Simulation summary

When YbMn2As2 (P-3m1, trigonal) is calculated with r2SCAN, the C_abs/V of a small sphere in water (400–700 nm) is 8.8 μm²/μm³ and the C_abs/V of a small sphere in water (700–1350 nm) is 3.6 μm²/μm³. When NbPd2Ag (P4/mmm) is calculated with r2SCAN, the C_abs/V of a small sphere in water (400–700 nm) is 15 μm²/μm³ and the C_abs/V of a small sphere in water (700–1350 nm) is 4.5 μm²/μm³.